Simulation summary

crystal & system & functional & remark & result \\
\hline
gas-phase reaction TaCl5(AsH3) → TaCl5 + AsH3 & - & CCSD(T)//PBE0-D3(BJ) & not checked against measurements & bond-breaking enthalpy at 298 K 46.4 kJ/mol \\
gas-phase reaction SiCl2(C2H4) → SiCl2 + C2H4 & - & r2SCAN-D4//PBE0-D3(BJ) & not checked against measurements & bond-breaking enthalpy at 298 K 119.3 kJ/mol \\
gas-phase reaction La(triaz)3 → La(triaz)2 + triaz & triaz: 1,3-diisopropyltriazenido & r2SCAN-D4//PBE0-D3(BJ) & not checked against measurements; the functionals disagree widely & bond-breaking enthalpy at 298 K 397.3 kJ/mol \\
the gas-phase reaction Ti(NHtBu)4 → Ti(NHtBu)3 + NHtBu & - & ωB97M(2)//PBE0-D3(BJ) & not checked against measurements & bond-breaking enthalpy at 298 K 347.7 kJ/mol \\
gas-phase reaction ReH(CO)5 → ReH(CO)4 + CO & - & PBE0-D3(BJ) & not checked against measurements & bond-breaking enthalpy at 298 K 204.7 kJ/mol; reaction entropy ΔS$_r$ (298 K, 1 bar) 168 J/(mol K) \\
gas-phase reaction Ge(NEtMe)2 → Ge(NEtMe) + NEtMe & - & ωB97M(2)//PBE0-D3(BJ) & not checked against measurements & bond-breaking enthalpy at 298 K 293.9 kJ/mol \\
gas-phase reaction HfCl3(NH2) → HfCl2(NH2) + Cl & - & ωB97M-V//PBE0-D3(BJ) & not checked against measurements & bond-breaking enthalpy at 298 K 508.6 kJ/mol; ΔG$_r$ at 298 K and 1 bar 472 kJ/mol; ΔG$_r$ at 500 K and 1 bar 446 kJ/mol; ΔG$_r$ at 700 K and 1 bar 420 kJ/mol \\
the gas-phase reaction Hf(NMe2)(OH)3 → Hf(OH)3 + NMe2 & - & CCSD(T)//PBE0-D3(BJ) & not checked against measurements & bond-breaking enthalpy at 298 K 381.1 kJ/mol \\
gas-phase reaction SiCl2(NMe3) → SiCl2 + NMe3 & - & CCSD(T)//PBE0-D3(BJ) & not checked against measurements & bond-breaking enthalpy at 298 K 116.5 kJ/mol \\
gas-phase reaction GeMe2Cl2 → GeMe2Cl + Cl & - & ωB97M-V//PBE0-D3(BJ) & - & bond-breaking enthalpy at 298 K 416.3 kJ/mol; ΔG$_r$ at 298 K and 1 bar 373 kJ/mol; ΔG$_r$ at 500 K and 1 bar 344 kJ/mol; ΔG$_r$ at 700 K and 1 bar 315 kJ/mol \\
gas-phase reaction SbMe2(NHMe) → SbMe2 + NHMe & - & ωB97M(2)//PBE0-D3(BJ) & not checked against measurements & bond-breaking enthalpy at 298 K 254.1 kJ/mol \\
the gas-phase reaction PdCp(allyl) → Pd(allyl) + Cp & - & r2SCAN-D4//PBE0-D3(BJ) & not checked against measurements & bond-breaking enthalpy at 298 K 320.0 kJ/mol \\